Computed values

Formula & Space group & Case & Theory & Seebeck coefficient at 600 K and a carrier concentration of 1e+18 cm⁻³ [μV/K] & Seebeck coefficient at 600 K and a carrier concentration of 1e+19 cm⁻³ [μV/K] & Seebeck coefficient at 600 K and a carrier concentration of 1e+20 cm⁻³ [μV/K] & Seebeck coefficient at 600 K and a carrier concentration of 1e+21 cm⁻³ [μV/K] \\
\hline
Sn$_{3}$O$_{4}$ & P4$_{2}$/mbc, #135 & electron transport & r2SCAN + SOC & -447 & -254 & -98 & -67 \\